Compound & Symmetry & System & Functional & Remark & Result & experiment \\
\hline
B2 InPd & - & Sn(Pd) center, substitution level 1/16 & DFT (LDA) & doubtful: it includes the strain energy of another functional's geometry & substitution energy 2.3 eV & - \\
ZrHf2Sc2(0001) & R-3m & slab thickness = 13.0 Å & DFT-HSE06 & - & density of states within about 0.2 eV of the Fermi level 1.564 states/eV per atom & - \\
Rh5Ba2Ge4 & Fmmm & neutral Ba(i) center, 33 atoms/cell & DFT (LDA) & - & density of states within about 0.4 eV of the Fermi level 0.396 states/eV per atom & - \\
Zn3NaKO4 & Cm & neutral V(O) center (next to 2 Na and 2 Zn), 27-atom cell, chemical potentials of the pure elements & r²SCAN+D4 & - & formation energy 4.5 eV & - \\
Ag4Cu & C2/c & (001) surface, 4.6 Å film & r²SCAN+rVV10 & doubtful & density of states within about 0.2 eV of the Fermi level 0.255 states/eV per atom & - \\
Sn2SrO3 & Cmcm & - & MACE-MPA-0 (machine-learned potential) & - & elastic Debye temperature 265.1 K & - \\
AuBi & Fddd & - & HISS & - & calculated band gap 0.0 eV & - \\
Al4InSb5(100) & I-4 & slab thickness = 14.8 Å & HISS+SOC & - & calculated band gap 0.7 eV & - \\
ScInTe2 & R3m & neutral H interstitial, 28-atom cell, from the pure elements & MACE-MPA-0 (machine-learned potential) & - & formation energy 0.4 eV & - \\
CdPb2SSe2 & I4mm & neutral S(Cd) center, 30 atoms/cell & DFT-HSE06 & - & calculated widest gap near the Fermi level 1.027 eV; calculated gap between filled and empty levels 0.000 eV & - \\
SnCdSCl2 & Cmcm & two-dimensional (2D) nanosheet, N = 2 layers & DFT (LDA) & - & cleavage energy 0.5 J/m2 & - \\
Ta2Ti2Ge3Si5 & C2 & neutral V(Si) center (next to 1 Ge, 4 Si, 3 Ta and 2 Ti), 24-atom cell, chemical potentials of the pure elements & r²SCAN+SOC & doubtful: it includes the strain energy of another functional's geometry & formation energy 1.9 eV & - \\
Ga2In3As2Sb3 & I-4m2 & - & DFT-HSE06 & doubtful: the gap is so narrow that the bands may be inverted & mean electron effective mass 0.02 m_e & - \\
Rh5MnSe8 & I-4m2 & neutral V(Rh) center (6-fold site), 28-atom cell, chemical potentials of the pure elements & DFT-r2SCAN & doubtful: it includes the strain energy of another functional's geometry & formation energy 1.8 eV & - \\
Al4AgCo2(11-20) & R3m & slab thickness = 7.0 Å & WC & - & density of states within about 0.2 eV of the Fermi level 0.756 states/eV per atom; spin polarisation near the Fermi level -33.98 %; largest spin moment on one atom 1.510 μB & - \\
Al5Fe & I4/mcm & neutral V(Al) center (2-fold site), 24 atoms/cell & DFT-PBEsol & - & density of states within about 0.4 eV of the Fermi level 0.626 states/eV per atom; spin polarisation near the Fermi level -11.69 %; net spin moment of the cell 1.643 μB; largest spin moment on one atom 0.616 μB & - \\
LiZr3 & I4/mmm & Hf substituting for Li, 1 in 8 & DFT-r2SCAN & - & substitution energy -0.8 eV & - \\
PbRbSbCl6 & P312 & - & DFT-PBEsol & - & calculated widest gap near the Fermi level 2.930 eV; calculated gap between filled and empty levels 2.930 eV & - \\
MoSeTe & P6_3mc & - & GW (G₀W₀@HSE06) & - & calculated smallest direct gap 1.706 eV & - \\
D019 Ti3Sn & P63/mmc & (0001) surface, 9.4 Å film & DFT-PBEsol & - & density of states within about 0.2 eV of the Fermi level 1.483 states/eV per atom & - \\
D019 SnFe3 & P6_3/mmc & Si(Sn) center, doped with 25% silicon & DFT-PBEsol & - & density of states within about 0.4 eV of the Fermi level 0.826 states/eV per atom; spin polarisation near the Fermi level -31.62 %; net spin moment of the cell 25.43 μB; largest spin moment on one atom 2.212 μB & - \\
wurtzstannite SnZnCu2S4 & - & Hg(Zn) center, substitution level 1/4 & DFT-PBEsol & - & calculated gap between filled and empty levels 0.000 eV & - \\
GaNiSc2 & P4/mmm & neutral Ni(Ga) center, 32-atom cell, chemical potentials of the pure elements & DFT (LDA) & doubtful: it includes the strain energy of another functional's geometry & formation energy 0.9 eV & - \\
TaW6 & R-3 & (10-10) surface, 3.4 Å film & r²SCAN+D3(BJ) & - & work function 4.6 eV & - \\
TiSn2TaSe8 & C2/m & neutral Sn-on-Se antisite (site 3 of 4), 24-atom cell, from the pure elements & optB88-vdW & doubtful: it includes the strain energy of another functional's geometry & formation energy 0.9 eV & - \\
ThNa2As2 & P-3m1 & neutral V(As) center, 45-atom cell, chemical potentials of the pure elements & SevenNet-l3i5 (machine-learned potential) & - & formation energy 2.4 eV & - \\
CoTa6C3S6 & C2/m & neutral V(Ta) center (6-fold site), 32-atom cell, chemical potentials of the pure elements & PET-OMat-S (machine-learned potential) & - & formation energy 3.6 eV & - \\
AgZnHgGaS2Se2 & Cm & - & DFT-PBEsol & - & density 5.949 g/cm³; mean distance to the nearest neighbour 2.381 Å; lattice constant a 14.95 Å; lattice constant b 3.981 Å; lattice constant c 7.073 Å; β of the conventional cell 118.0 ° & - \\
TlCl(110) & Fm-3m & slab thickness = 11.2 Å & sX-LDA & - & calculated band gap 2.5 eV & bulk TlCl (CsCl structure, Pm-3m): band gap 3.25 eV (4.2 K, indirect, X6+ to R6-) \\
YNaSSe(11-20) & R3m & slab thickness = 6.0 Å & r²SCAN+D3(BJ)-ATM & - & calculated smallest direct gap 1.855 eV & - \\
W5Nb4Ta & P4/mmm & neutral Nb(W) center (site 2 of 3), 40 atoms/cell & DFT-PBEsol & - & density of states within about 0.4 eV of the Fermi level 0.740 states/eV per atom & - \\
Bi2In6Ti15As & Fmmm & - & DFT-HSE06 & - & density of states within about 0.4 eV of the Fermi level 0.523 states/eV per atom & - \\